RuIrZnSn (P4mm), (110) surface, 8.8 Å film | PBE | work function 4.52 eV
rhombohedral Ba3Au2 (No. 148), neutral vacant Ba site (Va_Ba) (4-fold site), supercell of 30 atoms, under barium-rich conditions | PBEsol | formation energy 1.33 eV